At the RPBE on rescaled r²SCAN geometries level, a single O atom inserted into amorphous Ni$_{50}$Ta$_{50}$ (average over simulation cells, zero-point energy not included) (remark: not checked against measurements; the glass itself settled at a site, which makes this unsure; a most stable site has a host atom moved to another place, and a lower one may have been missed; a learned potential made the glass) shows a ΔE$_{sol}$ per atom from triplet O$_2$(g) at the lowest-energy site of -3.27 eV.

According to PBEsol on rescaled r²SCAN geometries, a single O atom inserted into amorphous Ru$_{80}$P$_{20}$ (one simulated sample, most stable site, local environment of Ru at 1.99, 2.02, 2.03 and 2.08 Å, neglecting zero-point motion) (remark: not checked against measurements; a learned potential made the glass) has a ΔE$_{sol}$ per atom from triplet O$_2$(g) at the lowest-energy site of -0.88 eV.

At the PBEsol on rescaled r²SCAN geometries level, a single He atom inserted into amorphous WSi$_2$ (in one cell, at the most stable site, with nearby atoms Si 2.50, Si 2.50, Si 2.58, Si 2.59, Si 2.61, Si 2.62, Si 2.62, W 2.94, W 2.95, W 3.32, W 3.32, W 3.52 Å away, without zero-point energy) (remark: not checked against measurements; a learned potential made the glass) shows a ΔE$_{sol}$,min per atom (He gas reference) of 1.18 eV.

According to PBEsol on rescaled r²SCAN geometries, a single He atom inserted into amorphous Ti$_{37}$Al$_{27}$C$_{36}$ (in one cell, at the most stable site, with nearby atoms Ti 1.87, Al 2.41, Al 2.48 Å away, without zero-point energy) (remark: not checked against measurements; a learned potential made the glass) has a ΔE$_{sol}$,min per atom (He gas reference) of 1.50 eV.